Within r²SCAN+D3(BJ), W3MoS8 [Pmm2] is found to have an a-axis length of 3.169 Å, a b-axis length of 12.37 Å and a length of lattice vector c of 5.490 Å.
Ga on the Ge site (GaGe) in Sn2GeSiO8 [Cmmm] (1/4 substitution) was studied in DFT-r2SCAN, where its a-axis length equals 6.365 Å, its b-axis length equals 6.480 Å, its length of lattice vector c equals 6.025 Å, its average distance from the dopant site to its 6 nearest neighbors equals 1.998 Å and its volume change per atom equals 0.637 %.
Within DFT-PBE, Al4N2SbP [Pm] is found to have an a-axis length of 5.848 Å, a b-axis length of 3.554 Å and a length of lattice vector c of 6.360 Å.
Within PBE+D3(BJ), As on the S site (AsS) in MoSSe [R3m] (at a (0001) biaxial strain of -3% (ordered structure's axes), site fraction 1/12) is found to have an a-axis length of 3.120 Å, a length of lattice vector c of 18.45 Å, an average distance from the dopant site to its 3 nearest neighbors of 2.515 Å and a volume change per atom of -1.506 %.
Within DFT-PBE, Al2PAs [R-3m] is found to have an a-axis length of 3.637 Å, a length of lattice vector c of 18.27 Å, a ρ of 3.806 g/cm³, a mean NN distance of 2.568 Å and a shortest interatomic contact of 2.542 Å.
Within DFT-r2SCAN, P on the N site (PN) (next to 1 Hf and 5 Zr) in HfZr2N3 [I4/mmm] (1/15 substitution) is found to have an a-axis length of 3.262 Å, a length of lattice vector c of 13.88 Å, an average distance from the dopant site to its 6 nearest neighbors of 2.438 Å and a volume change per atom of 3.472 %.
Within DFT-PBEsol, Sn substituting for As in InBPAs [P3m1] (1 in 9) is found to have an a-axis length of 3.711 Å, a length of lattice vector c of 6.437 Å, an average distance from the dopant site to its 3 nearest neighbors of 2.355 Å and a volume change per atom of 0.653 %.
Within DFT-PBE, InGa2P2Sb [P3m1] is found to have an a-axis length of 4.129 Å and a length of lattice vector c of 10.42 Å.